First-principles data

Formula, Case, Theory, Remark, Result
am-InGaZnO₄, "In atom (bonded to 6 O; 3.87 Å from the defect) at an O vacancy holding one H (charge +1; as H on metal; the missing O was bonded to 1 Ga and 3 Zn; nearest metals Zn at 1.8 Å, Zn at 1.9 Å, Zn at 2.6 Å, Ga at 3.0 Å and In at 3.4 Å)", DFT (r2SCAN), "such values missed their lab check, which had only other elements; a learned potential made the glass; the sign means little, as η is near 1", quadrupole coupling C_Q of ¹¹⁵In 167 MHz; field-gradient asymmetry η 0.95
"silanol-terminated SiO₂ (α-cristobalite, (101) face) with 4.9 single ≡Si–OH sites per nm²", "surface O atom (bonded to Si, and to Hf of the adsorbate; 0.3 Å below the adsorbate-free surface's top heavy atom) beside the adsorbed product of the step O-HfBr3* + NH3 → O-HfBr2(NH2)* + HBr (earlier: HfBr4 binds at O-H and loses Br as HBr), surface coverage 0.61 nm⁻²", HSE06 ΔSCF on r2SCAN+rVV10 geometries, "its lab check passed, but had no case like this; the product may have lower forms", "core-level O 1s binding energy (from the vacuum level of the adsorbate-free surface, calibrated to one measured line) 537.13 eV; core-level O 1s binding-energy shift (relative to the substrate's own line) -0.82 eV"
bare Ru(0001), "dicarbonyl(cyclopentadienyl)cobalt adsorbed on a full inhibitor layer of acetylacetone (enol) (bound by Hacac → C5H7O2* + ½ H2; 2.5 per nm²), 1.57 nm² cell, gas at 10 Pa", transition-state theory on rev-vdW-DF2//r2SCAN+rVV10, not checked against measurements; it binds more strongly between the inhibitors; rates may be too high at low temperature; with estimated vibrations, "log10 of the equilibrium fractional coverage by the intact molecule, ignoring reactions (250 °C) -8.1"